Simulation summary

With r2SCAN+rVV10, we obtain for Mo2Ni3P (space group P6_3/mmc) (partner: Zn(0001)) a work of adhesion to Zn(0001) (r2SCAN+rVV10) of 3.33 J m-2.
Calculations on Hf2GaN (space group P6_3/mmc) (partner: Zn(0001), face: (0 0 1)) with r2SCAN+rVV10 yield a work of adhesion to Zn(0001) (r2SCAN+rVV10) of 3.49 J m-2.